First-principles data

the aqueous conversion of [In(C3H5NO2S)(H2O)4]⁺ (distorted octahedral, singlet, ligand bound by 1 amine N and 1 thiol S) to [In(C3H5NO2S)(H2O)5]⁺ (pentagonal bipyramidal, singlet, ligand bound by 1 amine N and 1 thiol S), balanced by liquid water; ligand, in any protonation state: L-cysteinate | ωB97M-V/SMD//B3LYP-D4 with no outer waters (remark: not checked against measurements) | standard ΔG at 25 °C: 24.9 kJ mol⁻¹
decomposition of surface-bound cyclo[C(CH(CH₃)₂)CH(O)CHC(CH₂)CHCH] to adsorbed cyclo[C(C(CH₃)₂)CH(O)CHC(CH₂)CHCH] and adsorbed H over Ru(0001) | RPBE//rev-vdW-DF2 | barrier height from the adsorbed reactant to the transition state: 0.94 eV
hydroxyl-covered (0001) face of alpha-Al₂O₃ with 15.3 bridged OH groups/nm², band of the bend of OH bonded to two Al (mixed with the rock of CH3 bonded to Si; the 3rd highest in wavenumber of 3 such; 2 modes per cell) at the reacting site after the step O-H* + SiMe3Cl → O-SiMe3* + HCl, in-plane cell area of 1.4 nm² | HSE06-D3(BJ) (remark: such values missed their lab check in r2SCAN+rVV10; the product may have lower forms) | ω_harm (intensity-weighted mean): 803 cm⁻¹
reaction Ta((CH3)3CNH)(NH)* → Ta((CH3)3CNH2)N* on N-terminated ε-TaN(10-11) | harmonic transition-state theory on rev-vdW-DF2 (remark: this method missed its lab check on barriers) | log10 k_f(200 °C) in s⁻¹: -4.0 | log10 k_f(300 °C) in s⁻¹: -1.0 | log10 k_f(400 °C) in s⁻¹: 1.1 | log10 of the reverse rate coefficient in s⁻¹ at 300 °C: 3.3
rutile TiO2 with 2 In for Ti and 2 Sb for Ti in 8 formula units, lowest arrangement found, stress-free, space group Cm | DFT-PBEsol (remark: not checked against measurements) | softest optical mode frequency at Γ (24 atoms per cell, LO-TO splitting not included): 38 cm⁻¹ | frequency of the hardest optical Γ mode in the 24-atom cell with no LO-TO correction: 769 cm⁻¹
Si0.5Ge0.5(100)-(2×1), with one Cl on each dimer atom versus amorphous Al2O3 with 7.2 OH per nm², initial uptake of SiH2Cl2 with no inhibitor, precursor pressure of 10 Pa | transition-state theory on HSE06-D3(BJ)//r²SCAN+rVV10 (no better than guessing on published processes) (remark: r2SCAN+rVV10 missed its lab check on sticking probabilities; first steps on ideal surfaces, not a film's selectivity; one patch of a glass that a learned potential made; the limits are for a further step that takes 1 s or no time; the slab has a lower form; this approach missed its lab check on selectivity; uptake on Al2O3 may be too high; uptake on Cl-terminated SiGe may be too low) | lower bound of the base-10 logarithm of the relative uptake rate on chlorine-terminated SiGe versus Al₂O₃ at 400 °C: -26.1 | lower bound of the base-10 logarithm of the relative uptake rate on chlorine-terminated SiGe versus Al₂O₃ at 500 °C: -24.9 | lower bound of the base-10 logarithm of the relative uptake rate on chlorine-terminated SiGe versus Al₂O₃ at 600 °C: -23.9 | upper limit of log10(uptake rate on Cl-terminated SiGe / uptake rate on Al₂O₃) at 400 °C: -12.3 | upper limit of log10(uptake rate on Cl-terminated SiGe / uptake rate on Al₂O₃) at 500 °C: -11.2 | upper limit of log10(uptake rate on Cl-terminated SiGe / uptake rate on Al₂O₃) at 600 °C: -10.2
vacuum-separated HfO₂ (011) slab containing 8 cation planes and constructed from the non-centrosymmetric orthorhombic structure (space group Pca2_1), polar c axis, 1 O replaced by N on the positive surface and 1 by F on the negative surface per 37 Å² cell | r²SCAN+rVV10 (remark: not checked against measurements) | surface energy (mean of both faces, relative to the crystal and free HF and NH3 and H2O at 0 K): 2.1 J/m^2 | energy relative to the bulk monoclinic (P21/c) phase and free HF and NH3 and H2O at 0 K: 662.8 meV per cation | ΔE_bulk of the parent phase relative to the m-phase (P21/c): 44.8 meV per cation | vacuum level step across the film (positive-polarization side minus negative-polarization side): -0.18 eV
gaseous SiF3(OSiMe3), name: trifluoro(trimethylsiloxy)silane | ωB97M-V without VV10//ωB97X-D3(BJ) | net dipole moment: 2.95 D